DFT results

| Crystal | Symmetry | Functional | Result |
|---|---|---|---|
| BaAg2TiO4 | #23 | DFT-r2SCAN | effective hole mass along the crystallographic c axis 0.94 m_e; m_h* along a 1.0 m_e; hole effective mass along the b axis 1.6 m_e |
| NdCuOSe | P4/nmm | DFT-r2SCAN | valence-band hole effective mass within the ab plane 0.70 m_e; effective hole mass along the crystallographic c axis 3.8 m_e |
| LiCm(CO3)2 | #15 | DFT-r2SCAN | valence-band hole effective mass at an angle of 9° to a 1.8 m_e; hole effective mass m_h* at 9° from the (001) normal 3.0 m_e; hole effective mass along the b axis 11 m_e |
| Cd2MnPaO6 | #2 | r2SCAN+U | m_h* (12° from b*) 0.68 m_e; hole effective mass at 11° from [10−1] 4.5 m_e; hole effective mass at 7° from [101] 9.0 m_e |
| SnNb(PO4)2 | #12 | DFT-r2SCAN | hole effective mass along the b axis 6.5 m_e; hole effective mass perpendicular to the ab plane 18 m_e |
| CsGd(SeO4)2 | P-3 | DFT-r2SCAN | valence-band hole effective mass within the ab plane 9.0 m_e; effective hole mass along the crystallographic c axis 10 m_e |
| Cs3NaPt2(CN)8·3H2O | #15 | r2SCAN+rVV10 | hole effective mass along the b axis 0.32 m_e |
| Ba(ClO3)2·H2O | C2/c | DFT-r2SCAN | m_h* along a 2.6 m_e; hole effective mass along the b axis 8.8 m_e |
| La10Se19 | P42/n | r2SCAN+rVV10 | valence-band hole effective mass within the ab plane 0.44 m_e |
| C10H11NO4S | #2 | r2SCAN+rVV10 | valence-band hole effective mass at an angle of 26° to a 3.4 m_e; hole effective mass at 7° from [11−1] 10 m_e |
| CsKNi(CN)4 | C2/c | DFT-r2SCAN | hole mass 12° off the bc-plane normal 4.6 m_e |
| TmOCl | #166 | r2SCAN+rVV10 | valence-band hole effective mass within the ab plane 3.3 m_e; effective hole mass along the crystallographic c axis 1.7 m_e |